DFT results

r2SCAN+U run on Tl2InUI6 (R3) finished: mean Bader charge (Tl) = 0.64 e, mean Bader charge (In) = 0.68 e, mean Bader charge (U) = 1.88 e, mean Bader charge (I) = -0.64 e
r2SCAN+rVV10 run on monoclinic La2SnTe4 (No. 12) finished: mean Bader charge (La) = 1.73 e, mean Bader charge (Sn) = 0.76 e, mean Bader charge (Te) = -1.06 e
r2SCAN run on orthorhombic NiRh3 (No. 47) finished: mean Bader charge (Ni) = 0.22 e, mean Bader charge (Rh) = -0.07 e
r2SCAN run on orthorhombic LaMg5Ga3 (No. 63) finished: mean Bader charge (La) = 1.50 e, mean Bader charge (Mg) = 1.42 e, mean Bader charge (Ga) = -2.86 e
r2SCAN run on orthorhombic BiMg2O2(PO4) (No. 62) finished: mean Bader charge (Bi) = 1.91 e, mean Bader charge (Mg) = 1.77 e, mean Bader charge (P) = 3.89 e, mean Bader charge (O) = -1.56 e
r2SCAN+rVV10 run on orthorhombic LiBaLaTe3 (No. 63) finished: mean Bader charge (Li) = 0.87 e, mean Bader charge (Ba) = 1.44 e, mean Bader charge (La) = 1.74 e, mean Bader charge (Te) = -1.35 e
r2SCAN+rVV10 run on hexagonal Na5AgAs2 (No. 194) finished: mean Bader charge (Na) = 0.79 e, mean Bader charge (Ag) = -0.57 e, mean Bader charge (As) = -1.70 e
r2SCAN run on tetragonal Ba2IrPd3Sb4 (No. 115) finished: mean Bader charge (Ba) = 1.30 e, mean Bader charge (Ir) = -0.92 e, mean Bader charge (Pd) = -0.60 e, mean Bader charge (Sb) = 0.03 e
r2SCAN run on Mn2Pt5Cu (I4/mmm) finished: mean Bader charge (Mn) = 1.08 e, mean Bader charge (Pt) = -0.49 e, mean Bader charge (Cu) = 0.28 e
r2SCAN run on orthorhombic ErAsSe (No. 62) finished: mean Bader charge (Er) = 1.82 e, mean Bader charge (As) = -0.57 e, mean Bader charge (Se) = -1.25 e
r2SCAN run on rhombohedral MgV4S8 (No. 166) finished: mean Bader charge (Mg) = 1.71 e, mean Bader charge (V) = 1.57 e, mean Bader charge (S) = -1.00 e
r2SCAN+U run on orthorhombic In2VF4 (No. 55) finished: mean Bader charge (In) = 0.85 e, mean Bader charge (V) = 1.62 e, mean Bader charge (F) = -0.83 e
r2SCAN run on Er3CoGaS7 (P63) finished: mean Bader charge (Er) = 2.00 e, mean Bader charge (Co) = 0.94 e, mean Bader charge (Ga) = 1.33 e, mean Bader charge (S) = -1.18 e
r2SCAN run on rhombohedral SrNi2Pt (No. 166) finished: mean Bader charge (Sr) = 1.40 e, mean Bader charge (Ni) = -0.17 e, mean Bader charge (Pt) = -1.05 e
r2SCAN+rVV10 run on rhombohedral CsRb2Ag3Sb2 (No. 166) finished: mean Bader charge (Cs) = 0.73 e, mean Bader charge (Rb) = 0.74 e, mean Bader charge (Ag) = -0.23 e, mean Bader charge (Sb) = -0.76 e
r2SCAN run on monoclinic CoAu5Zn6 (No. 12) finished: mean Bader charge (Co) = 0.10 e, mean Bader charge (Au) = -0.67 e, mean Bader charge (Zn) = 0.54 e
r2SCAN run on orthorhombic SrAu4Al (No. 63) finished: mean Bader charge (Sr) = 1.44 e, mean Bader charge (Au) = -0.83 e, mean Bader charge (Al) = 1.88 e
r2SCAN+U run on monoclinic Ba4CaCu2V4F28 (No. 5) finished: mean Bader charge (Ba) = 1.77 e, mean Bader charge (Ca) = 1.71 e, mean Bader charge (Cu) = 1.40 e, mean Bader charge (V) = 2.27 e, mean Bader charge (F) = -0.74 e
r2SCAN run on Nb4SbS8 (P63/mmc) finished: mean Bader charge (Nb) = 1.59 e, mean Bader charge (Sb) = 1.32 e, mean Bader charge (S) = -0.96 e
r2SCAN run on rhombohedral La3ScIr8 (No. 160) finished: mean Bader charge (La) = 1.48 e, mean Bader charge (Sc) = 1.67 e, mean Bader charge (Ir) = -0.76 e
r2SCAN run on half-Heusler HfRhSb (No. 216) finished: mean Bader charge (Hf) = 1.71 e, mean Bader charge (Rh) = -1.40 e, mean Bader charge (Sb) = -0.32 e
r2SCAN run on Rb2MnSc2S6 (C2/m) finished: mean Bader charge (Rb) = 0.83 e, mean Bader charge (Mn) = 1.39 e, mean Bader charge (Sc) = 1.88 e, mean Bader charge (S) = -1.13 e
r2SCAN run on orthorhombic Nb2Zn3Al3 (No. 47) finished: mean Bader charge (Nb) = 0.09 e, mean Bader charge (Zn) = -0.53 e, mean Bader charge (Al) = 0.47 e
r2SCAN run on Ti2WIn (P4/mmm) finished: mean Bader charge (Ti) = 1.14 e, mean Bader charge (W) = -1.42 e, mean Bader charge (In) = -0.85 e
r2SCAN run on orthorhombic K2Pt3US6 (No. 69) finished: mean Bader charge (K) = 0.87 e, mean Bader charge (Pt) = 0.15 e, mean Bader charge (U) = 2.08 e, mean Bader charge (S) = -0.71 e
r2SCAN run on hexagonal Mg2RhIn (No. 194) finished: mean Bader charge (Mg) = 1.49 e, mean Bader charge (Rh) = -2.70 e, mean Bader charge (In) = -0.28 e
r2SCAN run on monoclinic Ag2VF7 (No. 15) finished: mean Bader charge (Ag) = 0.87 e, mean Bader charge (V) = 2.58 e, mean Bader charge (F) = -0.62 e
r2SCAN+U+rVV10 run on FeSb(PO4)2 (P21/m) finished: mean Bader charge (Fe) = 2.03 e, mean Bader charge (Sb) = 2.13 e, mean Bader charge (P) = 3.88 e, mean Bader charge (O) = -1.49 e
r2SCAN run on tetragonal BaSr8 (No. 139) finished: mean Bader charge (Ba) = 0.46 e, mean Bader charge (Sr) = -0.06 e
r2SCAN run on monoclinic La2PtCuAu (No. 11) finished: mean Bader charge (La) = 1.48 e, mean Bader charge (Pt) = -1.39 e, mean Bader charge (Cu) = -0.19 e, mean Bader charge (Au) = -1.38 e
r2SCAN run on delta-tantalum mononitride finished: mean Bader charge (Ta) = 1.95 e, mean Bader charge (N) = -1.95 e
r2SCAN run on tetragonal Ti2Rh2Au (No. 127) finished: mean Bader charge (Ti) = 1.50 e, mean Bader charge (Rh) = -1.17 e, mean Bader charge (Au) = -0.67 e